Calculated properties

alpha-quartz SiO2 (space group P3221), Hf substituting for Si paired with interstitial H (Hf_Si–H_i), charge +1, atom: Hf with 4 O at 1.90 to 2.09 Å, part of the defect
functional: r2SCAN ΔSCF
remark: such values missed their lab check, which had only other elements; the frozen core may make Hf's shifts 10 to 20% too large
Hf 4f core-level binding energy shift relative to substitutional Hf on the Si site in charge state 0: 1.64 eV
initial-state Hf 4f binding-energy shift with respect to the Hf_Si defect with charge 0: 1.67 eV
final-state relaxation contribution to the Hf 4f BE shift (reference: Hf on the Si sublattice at charge 0): -0.03 eV